DFT results

silicon in Fd-3m, diffusion of Si-site As via Si vacancies, diamond-cubic, q=-1, unpaired electrons: 2 by HSE (remark: If the spin changes on the way, to 0 unpaired electrons, the barrier in r2SCAN could be as low as 1.15 eV; If the spin changes on the way, to 0 unpaired electrons, the barrier in HSE06 could be as low as 1.19 eV) → migration barrier in all three dimensions 1.42 eV, highest saddle-point energy for solute jumps 1.07 eV
wurtzite GaN in P63mc, Li on Ga's site next to interstitial F by r²SCAN (remark: Li_Ga–F_i(+1) can rearrange into a lower defect; Li_Ga–F_i(0) can rearrange into a lower defect; Li_Ga–F_i can rearrange into a lower defect) → donor level (+/0) above E$_{v}$ -0.06 eV
C$_{16}$H$_{10}$Cl$_{4}$O$_{6}$Zn in P-1, vacancy on the H sublattice, Wyckoff site 2i, x = 0.5, y = 0.63, z = 0.51 by HSE → acceptor level (0/−) above E$_{v}$ 2.16 eV, acceptor level (0/−) below E$_{c}$ 2.12 eV
CoRh$_{2}$Se$_{4}$ in C2/m, (20-1) face, terminated by Se over Rh, Se and Co by r²SCAN → specific surface energy 0.50 J/m2